{"formula": "clean Cu(111) surface", "case": "surface Cu atom (bonded to 9 Cu, and to Si of the adsorbate; level with the adsorbate-free surface's top heavy atom; one of 2 alike) beside the adsorbed product of the step SiH2Cl* → SiH2* + Cl* (earlier: SiH2Cl2 dissociates at its bond to Cl), surface coverage 1.14 nm⁻²", "xc": "r2SCAN+rVV10", "remark": "the product may have lower forms", "Cu-Cu bond length (min) [Å]": 2.46, "longest Cu–Cu bond [Å]": 2.60, "d(Cu–Si_ads) [Å]": 2.29}